Q: What does HSE06 hybrid DFT give for AlZnSbTe in Pmn2_1, #31?
A: The calculated smallest valence-to-conduction band separation at the same k-point is 2.11 eV, the crystal density is 4.86 g/cc and the signed distance to the hull of all other phases (positive above) is 11 meV atom⁻¹.

Task: estimate the HSE06, without spin-orbit coupling result for Li2SiO3 in Cmc21.
Answer: calculated photodiode band gap 7.17 eV

Task: estimate the G0W0 with spin-orbit coupling result for AlGaS3 in Cc, #9.
Answer: calculated band gap Eg 3.96 eV

Q: What does r2SCAN meta-GGA give for ZrBa3F10(0 1 0) in Cmcm, #63?
A: The γ_surf is 0.55 J m⁻².

Task: estimate the Boltzmann equation in r2SCAN+rVV10 result for In4AsP3 in Amm2, #38.
Answer: coherence fraction κC/(κP + κC) at 300 K from r2SCAN BTE calculations 0.22 %, lattice thermal conductivity anisotropy ratio κ_max/κ_min at 300 K (BTE, r2SCAN) 1.12, minimum over directions of the lattice thermal conductivity κl at 300 K from r2SCAN Boltzmann transport 33.14 W/(m K), r2SCAN BTE mode-averaged phonon linewidth normalized by frequency at 300 K 0.58 % and mean phonon thermal conductivity κph at 300 K calculated using r2SCAN with van der Waals corrections 34.8 W/(m K)

Task: estimate the derived from AMSET without the carriers' screening of phonons (r2SCAN's bands fitted to HSE06's, with spin-orbit coupling), and from the phonons' Boltzmann equation (r2SCAN) result for Y2TeSe2 in Immm, #71.
Answer: p-type zT_max at 600 K with κ_lat extrapolated from 300 K 0.13

Q: What does r2SCAN+U, with HSE06's ε∞ give for V3Ca2O8 in C2/m, #12?
A: The highest zone-centre vibrational frequency including the LO shift is 849 cm^-1 and the width of the negative-permittivity region between 770 and 1250 cm⁻¹ is 0 cm^-1.

Q: What does r2SCAN meta-GGA give for Er2CuGe4O12 in P-1 (remark: 4f moments left out; the magnetic order is undecided)?
A: The largest local moment is 0.71 μ_B, the μ_0M_s is 0.00 T and the ferromagnetic stabilization energy relative to the lowest competing magnetic order is 0.0 meV per magnetic atom.

Q: What does r2SCAN meta-GGA give for La4O4Se3 in Amm2, #38?
A: The shear modulus is 32 GPa and the E is 84 GPa.

Task: estimate the an independent-particle absorption spectrum (r2SCAN+rVV10, shifted to HSE06's gap) result for Al2Ca3O6 in R-3m, #166.
Answer: calculated optical absorption edge minus bandgap 0.58 eV, Δn(589 nm) 0.021 and index of refraction at 589 nm 1.74
Experimentally, Al2Ca3O6 (cubic, Pa-3) has a refractive index of 1.71 (at 589 nm, light microscopy).

Task: estimate the r2SCAN with the gap of G0W0@r2SCAN, with independent particles result for MgAl2O4 spinel in Fd-3m (gap: G0W0).
Answer: largest principal value of the long-wavelength refractive index n∞ 1.62 and effective single-oscillator energy 15.9 eV

Q: What does r2SCAN meta-GGA give for InSc2O in Cmcm, #63?
A: The formation energy from the elements is -1.88 eV per atom.